Calculated properties

## MgCl<sub>2</sub> (0001) deposited on Zn<sub>2</sub>SnO<sub>4</sub> (101) [spinel (111)]
r²SCAN+rVV10 with HSE06 band edges results
ΔE<sub>v</sub> (MgCl<sub>2</sub> relative to Zn<sub>2</sub>SnO<sub>4</sub>): -3.50 eV
ΔE<sub>c</sub> (MgCl<sub>2</sub> relative to Zn<sub>2</sub>SnO<sub>4</sub>): 0.690 eV

## R-3m RbDyO2(10-14) on Ia-3 Dy2O3(110)
r²SCAN+rVV10 with HSE06 band edges results
remark: 4f levels left out
ΔE<sub>v</sub> (RbDyO<sub>2</sub> relative to Dy<sub>2</sub>O<sub>3</sub>): 0.212 eV
ΔE<sub>c</sub> (RbDyO<sub>2</sub> relative to Dy<sub>2</sub>O<sub>3</sub>): -0.243 eV

## Fm-3m SrSe(100) on I4/mcm KInTe2(211)
r²SCAN+rVV10 with HSE06 band edges results
ΔE<sub>v</sub> (SrSe relative to KInTe<sub>2</sub>): -0.576 eV
ΔE<sub>c</sub> (SrSe relative to KInTe<sub>2</sub>): 0.754 eV

## trigonal La<sub>2</sub>O<sub>3</sub> (01-11) deposited on LuPO<sub>4</sub> (100), fit 2
r²SCAN+rVV10 with HSE06 band edges results
ΔE<sub>v</sub> (La<sub>2</sub>O<sub>3</sub> relative to LuPO<sub>4</sub>): 1.62 eV
ΔE<sub>c</sub> (La<sub>2</sub>O<sub>3</sub> relative to LuPO<sub>4</sub>): -1.40 eV

## KBr (100) deposited on RuAl<sub>2</sub> (111)
r²SCAN+rVV10 with HSE06 band edges results
ΔE<sub>v</sub> (KBr relative to RuAl<sub>2</sub>): -4.39 eV
ΔE<sub>c</sub> (KBr relative to RuAl<sub>2</sub>): 0.529 eV

## KCl (100) deposited on SrS<sub>2</sub> (001)
r²SCAN+rVV10 with HSE06 band edges results
ΔE<sub>v</sub> (KCl relative to SrS<sub>2</sub>): -0.976 eV
ΔE<sub>c</sub> (KCl relative to SrS<sub>2</sub>): 3.24 eV

## ZnO (11-20) deposited on MgTiO<sub>3</sub> (01-12)
r²SCAN+rVV10 with HSE06 band edges results
ΔE<sub>v</sub> (ZnO relative to MgTiO<sub>3</sub>): 0.666 eV
ΔE<sub>c</sub> (ZnO relative to MgTiO<sub>3</sub>): -2.08 eV

## ZnO (11-20) deposited on Ca<sub>2</sub>GeO<sub>4</sub> (010), fit 2
r²SCAN+rVV10 with HSE06 band edges results
ΔE<sub>v</sub> (ZnO relative to Ca<sub>2</sub>GeO<sub>4</sub>): 1.11 eV
ΔE<sub>c</sub> (ZnO relative to Ca<sub>2</sub>GeO<sub>4</sub>): -1.82 eV

## hexagonal BN (0001) deposited on BaMg<sub>2</sub>As<sub>2</sub> (0001), fit 3
r²SCAN+rVV10 with HSE06 band edges results
ΔE<sub>v</sub> (BN relative to BaMg<sub>2</sub>As<sub>2</sub>): -2.76 eV
ΔE<sub>c</sub> (BN relative to BaMg<sub>2</sub>As<sub>2</sub>): 1.18 eV

## NdOCl (001) deposited on GaP (110)
r²SCAN+rVV10 with HSE06 band edges results
remark: 4f levels left out
ΔE<sub>v</sub> (NdOCl relative to GaP): -2.24 eV
ΔE<sub>c</sub> (NdOCl relative to GaP): 1.49 eV

## R-3m CdCl2(0001) on P-3m1 La2O3(0001)
r²SCAN+rVV10 with HSE06 band edges results
ΔE<sub>v</sub> (CdCl<sub>2</sub> relative to La<sub>2</sub>O<sub>3</sub>): -2.83 eV
ΔE<sub>c</sub> (CdCl<sub>2</sub> relative to La<sub>2</sub>O<sub>3</sub>): -3.24 eV

## Pm-3m KMgF3(100) on I4/mmm SrO2(001)
r²SCAN+rVV10 with HSE06 band edges results
ΔE<sub>v</sub> (KMgF<sub>3</sub> relative to SrO<sub>2</sub>): -3.06 eV
ΔE<sub>c</sub> (KMgF<sub>3</sub> relative to SrO<sub>2</sub>): 2.04 eV

## trigonal SiO<sub>2</sub> (10-10) deposited on SrCu<sub>2</sub>O<sub>2</sub> (100)
r²SCAN+rVV10 with HSE06 band edges results
ΔE<sub>v</sub> (SiO<sub>2</sub> relative to SrCu<sub>2</sub>O<sub>2</sub>): -3.14 eV
ΔE<sub>c</sub> (SiO<sub>2</sub> relative to SrCu<sub>2</sub>O<sub>2</sub>): 1.63 eV

## Gd<sub>2</sub>Ti<sub>2</sub>O<sub>7</sub> (100) deposited on HfGeO<sub>4</sub> (001)
r²SCAN+rVV10 with HSE06 band edges results
remark: 4f levels left out
ΔE<sub>v</sub> (Gd<sub>2</sub>Ti<sub>2</sub>O<sub>7</sub> relative to HfGeO<sub>4</sub>): -0.491 eV
ΔE<sub>c</sub> (Gd<sub>2</sub>Ti<sub>2</sub>O<sub>7</sub> relative to HfGeO<sub>4</sub>): -2.24 eV

## Cs<sub>2</sub>O (0001) deposited on Sr<sub>4</sub>As<sub>2</sub>O (001)
r²SCAN+rVV10 with HSE06 band edges results
ΔE<sub>v</sub> (Cs<sub>2</sub>O relative to Sr<sub>4</sub>As<sub>2</sub>O): 0.962 eV
ΔE<sub>c</sub> (Cs<sub>2</sub>O relative to Sr<sub>4</sub>As<sub>2</sub>O): 1.48 eV

## BeF<sub>2</sub> (10-11) deposited on CoF<sub>2</sub> (100)
r²SCAN+rVV10 with HSE06 band edges results
ΔE<sub>v</sub> (BeF<sub>2</sub> relative to CoF<sub>2</sub>): -3.15 eV
ΔE<sub>c</sub> (BeF<sub>2</sub> relative to CoF<sub>2</sub>): 2.95 eV

## tetragonal GeO<sub>2</sub> (100) deposited on BaS (100)
r²SCAN+rVV10 with HSE06 band edges results
ΔE<sub>v</sub> (GeO<sub>2</sub> relative to BaS): -2.94 eV
ΔE<sub>c</sub> (GeO<sub>2</sub> relative to BaS): -2.25 eV

## hexagonal MoS<sub>2</sub> (0001) deposited on Y<sub>6</sub>WO<sub>12</sub> (11-20)
r²SCAN+rVV10 with HSE06 band edges results
ΔE<sub>v</sub> (MoS<sub>2</sub> relative to Y<sub>6</sub>WO<sub>12</sub>): -0.0319 eV
ΔE<sub>c</sub> (MoS<sub>2</sub> relative to Y<sub>6</sub>WO<sub>12</sub>): -3.00 eV

## Fm-3m LiF(100) on Pna21 ZnCl2(010)
r²SCAN+rVV10 with HSE06 band edges results
ΔE<sub>v</sub> (LiF relative to ZnCl<sub>2</sub>): -2.17 eV
ΔE<sub>c</sub> (LiF relative to ZnCl<sub>2</sub>): 4.11 eV

## Fm-3m SrF2(110) on I-42d MgSiAs2(101)
r²SCAN+rVV10 with HSE06 band edges results
ΔE<sub>v</sub> (SrF<sub>2</sub> relative to MgSiAs<sub>2</sub>): -5.01 eV
ΔE<sub>c</sub> (SrF<sub>2</sub> relative to MgSiAs<sub>2</sub>): 2.30 eV

## SrTiO<sub>3</sub> (110) deposited on rhombohedral LaAlO<sub>3</sub> (10-14)
r²SCAN+rVV10 with HSE06 band edges results
ΔE<sub>v</sub> (SrTiO<sub>3</sub> relative to LaAlO<sub>3</sub>): 0.0499 eV
ΔE<sub>c</sub> (SrTiO<sub>3</sub> relative to LaAlO<sub>3</sub>): -1.86 eV
lab value: the interface of SrTiO3 with LaAlO3: valence band offset = 0.35 eV (SrTiO3's edge is the higher, LaAlO3 film grown by molecular beam epitaxy on SrTiO3, core-level photoemission)

## ZnPdF<sub>6</sub> (01-12) deposited on trigonal SiO<sub>2</sub> (10-10)
r²SCAN+rVV10 with HSE06 band edges results
ΔE<sub>v</sub> (ZnPdF<sub>6</sub> relative to SiO<sub>2</sub>): -0.163 eV
ΔE<sub>c</sub> (ZnPdF<sub>6</sub> relative to SiO<sub>2</sub>): -4.13 eV

## LiBr (100) deposited on MgIn<sub>2</sub>S<sub>4</sub> (100)
r²SCAN+rVV10 with HSE06 band edges results
ΔE<sub>v</sub> (LiBr relative to MgIn<sub>2</sub>S<sub>4</sub>): 0.118 eV
ΔE<sub>c</sub> (LiBr relative to MgIn<sub>2</sub>S<sub>4</sub>): 3.52 eV

## Bi<sub>2</sub>TeO<sub>6</sub> (110) deposited on InPS<sub>4</sub> (100)
r²SCAN+rVV10 with HSE06 band edges results
ΔE<sub>v</sub> (Bi<sub>2</sub>TeO<sub>6</sub> relative to InPS<sub>4</sub>): 0.0467 eV
ΔE<sub>c</sub> (Bi<sub>2</sub>TeO<sub>6</sub> relative to InPS<sub>4</sub>): -0.453 eV